First-principles data

Fm-3m SrF2(111) on C2/c Bi2Se3O10(100) by r²SCAN+rVV10 with HSE06 band edges => valence-band edge of SrF2 above that of Bi2Se3O10 -1.14 eV, conduction-band edge of SrF2 above that of Bi2Se3O10 3.24 eV
CaO2H2(0001)/SrGd2O4(100) by r²SCAN+rVV10 with HSE06 band edges (remark: 4f levels left out) => valence-band edge of CaO2H2 above that of SrGd2O4 -0.811 eV, conduction-band edge of CaO2H2 above that of SrGd2O4 0.244 eV
NaF(100)/Li2Te(110), fit 3 by r²SCAN+rVV10 with HSE06 band edges => valence-band edge of NaF above that of Li2Te -4.77 eV, conduction-band edge of NaF above that of Li2Te 1.15 eV
TeO2(101)/SrMg2Bi2(10-11) by r²SCAN+rVV10 with HSE06 band edges => valence-band edge of TeO2 above that of SrMg2Bi2 -3.69 eV, conduction-band edge of TeO2 above that of SrMg2Bi2 -0.130 eV
MgO(100)/InGaSb2(100) [zincblende (110)], fit 2 by r²SCAN+rVV10 with HSE06 band edges => valence-band edge of MgO above that of InGaSb2 -1.98 eV, conduction-band edge of MgO above that of InGaSb2 4.60 eV
Pnma YAlO3(100) on Pbcn Rh2O3(001) by r²SCAN+rVV10 with HSE06 band edges => valence-band edge of YAlO3 above that of Rh2O3 -1.72 eV, conduction-band edge of YAlO3 above that of Rh2O3 3.08 eV
BaO(100)/YScO3(001) by r²SCAN+rVV10 with HSE06 band edges => valence-band edge of BaO above that of YScO3 0.719 eV, conduction-band edge of BaO above that of YScO3 -2.36 eV
BiOCl(001)/AgBr(100) by r²SCAN+rVV10 with HSE06 band edges => valence-band edge of BiOCl above that of AgBr -2.06 eV, conduction-band edge of BiOCl above that of AgBr -0.645 eV
R-3c GaF3(01-12) on Pnma LaBO3(101) by r²SCAN+rVV10 with HSE06 band edges => valence-band edge of GaF3 above that of LaBO3 -4.14 eV, conduction-band edge of GaF3 above that of LaBO3 -3.11 eV
Mg2SiO4(101)/B6As(0001), fit 2 by r²SCAN+rVV10 with HSE06 band edges => valence-band edge of Mg2SiO4 above that of B6As -2.78 eV, conduction-band edge of Mg2SiO4 above that of B6As 0.614 eV
Fm-3m SrS(100) on P63/mmc LaSeF(10-10) by r²SCAN+rVV10 with HSE06 band edges => valence-band edge of SrS above that of LaSeF 0.0245 eV, conduction-band edge of SrS above that of LaSeF 0.993 eV
hexagonal CuAlO2(10-10)/SiGe(110) by r²SCAN+rVV10 with HSE06 band edges => valence-band edge of CuAlO2 above that of SiGe -1.60 eV, conduction-band edge of CuAlO2 above that of SiGe 0.896 eV
Fd-3m MgAl2O4(111) on Pbam Ca2SnO4(010) by r²SCAN+rVV10 with HSE06 band edges => valence-band edge of MgAl2O4 above that of Ca2SnO4 -1.10 eV, conduction-band edge of MgAl2O4 above that of Ca2SnO4 1.70 eV
ScF3(110)/RhF3(10-14) by r²SCAN+rVV10 with HSE06 band edges => valence-band edge of ScF3 above that of RhF3 -2.84 eV, conduction-band edge of ScF3 above that of RhF3 2.75 eV
SnF4(001)/CaHI(001) by r²SCAN+rVV10 with HSE06 band edges => valence-band edge of SnF4 above that of CaHI -5.61 eV, conduction-band edge of SnF4 above that of CaHI -3.98 eV
Fm-3m CaS(100) on Pca21 Bi2MoO6(110) by r²SCAN+rVV10 with HSE06 band edges => valence-band edge of CaS above that of Bi2MoO6 1.46 eV, conduction-band edge of CaS above that of Bi2MoO6 1.81 eV
MgCl2(0001)/Ca2Pt3O8(0001) by r²SCAN+rVV10 with HSE06 band edges => valence-band edge of MgCl2 above that of Ca2Pt3O8 -4.73 eV, conduction-band edge of MgCl2 above that of Ca2Pt3O8 -0.690 eV
BaMgF4(010)/cubic HfO2(110) by r²SCAN+rVV10 with HSE06 band edges => valence-band edge of BaMgF4 above that of HfO2 -3.82 eV, conduction-band edge of BaMgF4 above that of HfO2 0.209 eV
Xe(110)/Lu2O3(110) by r²SCAN+rVV10 with HSE06 band edges => valence-band edge of Xe above that of Lu2O3 -2.23 eV, conduction-band edge of Xe above that of Lu2O3 -0.981 eV
Si2N2O(110)/Zn2PN3(100) by r²SCAN+rVV10 with HSE06 band edges => valence-band edge of Si2N2O above that of Zn2PN3 -0.829 eV, conduction-band edge of Si2N2O above that of Zn2PN3 1.61 eV
Mg3NF3(100)/PbS(100) by r²SCAN+rVV10 with HSE06 band edges => valence-band edge of Mg3NF3 above that of PbS -1.01 eV, conduction-band edge of Mg3NF3 above that of PbS 4.03 eV
Li2Se(111)/MgI2(0001) by r²SCAN+rVV10 with HSE06 band edges => valence-band edge of Li2Se above that of MgI2 2.19 eV, conduction-band edge of Li2Se above that of MgI2 1.73 eV
P-3m1 MgO2H2(0001) on 4H SiC(0001)B, fit 2 by r²SCAN+rVV10 with HSE06 band edges => valence-band edge of MgO2H2 above that of SiC -4.05 eV, conduction-band edge of MgO2H2 above that of SiC -0.652 eV
NaF(100)/BaTe(100), fit 2 by r²SCAN+rVV10 with HSE06 band edges => valence-band edge of NaF above that of BaTe -4.92 eV, conduction-band edge of NaF above that of BaTe 1.87 eV